Calculated properties

TaVO5 (P21/m), (010) facet, 3.7 Å thick film; r2SCAN; valence band maximum below the vacuum level 7.18 eV
Bi3SbTe6 (Cm), sheet, 2L; LDA; valence band maximum below the vacuum level 4.95 eV
Bi3SbSe6, sheet; PBE+D3(BJ) (remark: doubtful); valence band maximum below the vacuum level 5.73 eV
Zr2TiSnS5Se3, sheet; r2SCAN; valence band maximum below the vacuum level 6.16 eV
ordered Hf0.5Ti0.5Se2 (Pc), (010) facet, 6.5 Å thick film; WC; valence band maximum below the vacuum level 5.98 eV
GeSi2 (P3m1), (11-20) surface, 5.8 Å film, hydrogen-capped; r2SCAN; valence band maximum below the vacuum level 4.89 eV
lonsdaleite (C) (P63/mmc), (10-10) facet, H-terminated 8.7 Å slab; r2SCAN+D4; valence band maximum below the vacuum level 3.08 eV
HfSn2S6 (C2/m), sheet, thickness 1 layer; HSE06@PBE; valence band maximum below the vacuum level 7.19 eV